Simulation summary

Task: estimate the r2SCAN on r2SCAN+rVV10 geometries result for a Br atom (in BrSi; bonded to Si) of reacted SiBr4 (split into BrSi (on Ru) and 3 × Br (on Ru)) on bare Ru(0001) (coverage 0.99 per nm²) (remark: other products may be lower).
Answer: Bader effective charge of bromine in the ground state -0.67 e, net Bader charge of the core-ionized bromine atom, core-hole charge included -0.05 e and number of electrons gained by the adsorbate on core-hole formation from Bader analysis, which overestimates the charge transfer 0.96